Simulation summary

According to a constant relaxation time in r²SCAN with spin-orbit coupling, AuSbTe (space group C2/c) (temperature: 600, doping: 19) has a Seebeck coefficient with 10¹⁹ electrons per cm³ at 600 K from the bands alone of -161 μV/K and a Seebeck coefficient with 10¹⁹ holes per cm³ at 600 K from the bands alone of 92 μV/K. At the Boltzmann transport at a constant relaxation time (r²SCAN's bands fitted to HSE06's, with spin-orbit coupling) level, La₄Si₃ (space group I4̄3d) (temperature: 600, bands: hse06, doping: 19) shows a Seebeck coefficient with 10¹⁹ electrons per cm³ at 600 K from the bands alone of 0.0 μV/K, a conductivity mass with 10¹⁹ electrons per cm³ at 600 K of 0.46 mₑ, a complexity factor with 10¹⁹ electrons per cm³ at 600 K of 2.8, a Seebeck coefficient with 10¹⁹ holes per cm³ at 600 K from the bands alone of 22 μV/K, a conductivity mass with 10¹⁹ holes per cm³ at 600 K of 0.19 mₑ and a complexity factor with 10¹⁹ holes per cm³ at 600 K of 1.8. At the a constant relaxation time in r²SCAN with spin-orbit coupling level, InSbTe (space group Pnma) (temperature: 600, doping: 19) shows a Seebeck coefficient with 10¹⁹ electrons per cm³ at 600 K from the bands alone of -397 μV/K and a Seebeck coefficient with 10¹⁹ holes per cm³ at 600 K from the bands alone of 409 μV/K. According to Boltzmann transport at a constant relaxation time (r²SCAN's bands fitted to HSE06's, with spin-orbit coupling), Pb₄Se₅Sr (space group I4/m) (temperature: 600, bands: hse06, doping: 19) has a Seebeck coefficient with 10¹⁹ electrons per cm³ at 600 K from the bands alone of -352 μV/K, a conductivity mass with 10¹⁹ electrons per cm³ at 600 K of 0.26 mₑ, a complexity factor with 10¹⁹ electrons per cm³ at 600 K of 5.1, a peak power factor with electrons at 600 K for 10 fs of 28.6 μW/(cm K²), a peak power factor with electrons at 600 K for 10 fs along the best axis of 45.7 μW/(cm K²) and a ratio of the best axis's peak power factor with electrons at 600 K to the worst axis's at that doping of 2.3. According to a constant relaxation time in r²SCAN with spin-orbit coupling, CuAgAsP3 (space group P21) (temperature: 600, doping: 19) has a Seebeck coefficient with 10¹⁹ electrons per cm³ at 600 K from the bands alone of -393 μV/K and a Seebeck coefficient with 10¹⁹ holes per cm³ at 600 K from the bands alone of 475 μV/K. According to a constant relaxation time in r²SCAN with spin-orbit coupling, Ca₆HNSn₂ (space group Fm3̄m) (temperature: 600, doping: 19) has a Seebeck coefficient with 10¹⁹ electrons per cm³ at 600 K from the bands alone of -283 μV/K and a Seebeck coefficient with 10¹⁹ holes per cm³ at 600 K from the bands alone of 401 μV/K. At the Boltzmann transport at a constant relaxation time (r²SCAN's bands fitted to HSE06's, with spin-orbit coupling) level, AuCuTe₄W (space group I222) (temperature: 600, bands: hse06, doping: 19) shows a Seebeck coefficient with 10¹⁹ electrons per cm³ at 600 K from the bands alone of -514 μV/K, a conductivity mass with 10¹⁹ electrons per cm³ at 600 K of 2.12 mₑ, a complexity factor with 10¹⁹ electrons per cm³ at 600 K of 1.5, a peak power factor with electrons at 600 K for 10 fs of 23.2 μW/(cm K²), a peak power factor with electrons at 600 K for 10 fs along the best axis of 31.7 μW/(cm K²) and a ratio of the best axis's peak power factor with electrons at 600 K to the worst axis's at that doping of 2.9. According to Boltzmann transport at a constant relaxation time (r²SCAN's bands fitted to HSE06's, with spin-orbit coupling), Ag₃AuCu₈O₆ (space group C2/m) (temperature: 600, bands: hse06, doping: 19) has a Seebeck coefficient with 10¹⁹ electrons per cm³ at 600 K from the bands alone of -417 μV/K, a conductivity mass with 10¹⁹ electrons per cm³ at 600 K of 1.06 mₑ, a complexity factor with 10¹⁹ electrons per cm³ at 600 K of 1.3, a peak power factor with electrons at 600 K for 10 fs of 14.2 μW/(cm K²), a peak power factor with electrons at 600 K for 10 fs along the best axis of 21.6 μW/(cm K²) and a ratio of the best axis's peak power factor with electrons at 600 K to the worst axis's at that doping of 2.1. According to a constant relaxation time in r²SCAN with spin-orbit coupling, Tl2CuZnScTe4 (space group R3m) (temperature: 600, doping: 19) has a Seebeck coefficient with 10¹⁹ electrons per cm³ at 600 K from the bands alone of 8 μV/K and a Seebeck coefficient with 10¹⁹ holes per cm³ at 600 K from the bands alone of 117 μV/K. According to Boltzmann transport at a constant relaxation time (r²SCAN's bands fitted to HSE06's, with spin-orbit coupling), Mg3Cd5Se16 (space group R-3) (temperature: 600, bands: hse06, doping: 19) has a Seebeck coefficient with 10¹⁹ electrons per cm³ at 600 K from the bands alone of -466 μV/K, a conductivity mass with 10¹⁹ electrons per cm³ at 600 K of 0.78 mₑ, a complexity factor with 10¹⁹ electrons per cm³ at 600 K of 3.7, a peak power factor with electrons at 600 K for 10 fs of 36.5 μW/(cm K²), a peak power factor with electrons at 600 K for 10 fs along the best axis of 38.1 μW/(cm K²) and a ratio of the best axis's peak power factor with electrons at 600 K to the worst axis's at that doping of 1.1. According to Boltzmann transport at a constant relaxation time (r²SCAN's bands fitted to HSE06's, without spin-orbit coupling), TaRe5Te8 (space group P1) (temperature: 600, bands: hse06, doping: 19) has a Seebeck coefficient with 10¹⁹ electrons per cm³ at 600 K from the bands alone of -464 μV/K, a conductivity mass with 10¹⁹ electrons per cm³ at 600 K of 1.26 mₑ, a complexity factor with 10¹⁹ electrons per cm³ at 600 K of 1.8, a peak power factor with electrons at 600 K for 10 fs of 18.9 μW/(cm K²), a peak power factor with electrons at 600 K for 10 fs along the best axis of 25.0 μW/(cm K²) and a ratio of the best axis's peak power factor with electrons at 600 K to the worst axis's at that doping of 2.5. At the Boltzmann transport at a constant relaxation time (r²SCAN's bands fitted to HSE06's, with spin-orbit coupling) level, GeSbSe (space group Pnna) (temperature: 600, bands: hse06, doping: 19) shows a Seebeck coefficient with 10¹⁹ electrons per cm³ at 600 K from the bands alone of -375 μV/K, a conductivity mass with 10¹⁹ electrons per cm³ at 600 K of 0.40 mₑ, a complexity factor with 10¹⁹ electrons per cm³ at 600 K of 3.5, a peak power factor with electrons at 600 K for 10 fs of 26.5 μW/(cm K²), a peak power factor with electrons at 600 K for 10 fs along the best axis of 33.4 μW/(cm K²) and a ratio of the best axis's peak power factor with electrons at 600 K to the worst axis's at that doping of 2.1. According to Boltzmann transport at a constant relaxation time (r²SCAN's bands fitted to HSE06's, with spin-orbit coupling), Sb₂SnTe₄ (space group R3̄m) (temperature: 600, bands: hse06, doping: 19) has a Seebeck coefficient with 10¹⁹ electrons per cm³ at 600 K from the bands alone of -197 μV/K, a conductivity mass with 10¹⁹ electrons per cm³ at 600 K of 0.22 mₑ, a complexity factor with 10¹⁹ electrons per cm³ at 600 K of 1.4, a peak power factor with electrons at 600 K for 10 fs of 67.1 μW/(cm K²), a peak power factor with electrons at 600 K for 10 fs along the best axis of 69.3 μW/(cm K²) and a ratio of the best axis's peak power factor with electrons at 600 K to the worst axis's at that doping of 1.0. According to Boltzmann transport at a constant relaxation time (r²SCAN's bands fitted to HSE06's, with spin-orbit coupling), InSbSi₂Te₆ (space group R3) (temperature: 600, bands: hse06, doping: 19) has a Seebeck coefficient with 10¹⁹ electrons per cm³ at 600 K from the bands alone of -394 μV/K, a conductivity mass with 10¹⁹ electrons per cm³ at 600 K of 0.41 mₑ, a complexity factor with 10¹⁹ electrons per cm³ at 600 K of 4.2, a peak power factor with electrons at 600 K for 10 fs of 28.6 μW/(cm K²), a peak power factor with electrons at 600 K for 10 fs along the best axis of 41.1 μW/(cm K²) and a ratio of the best axis's peak power factor with electrons at 600 K to the worst axis's at that doping of 10.9.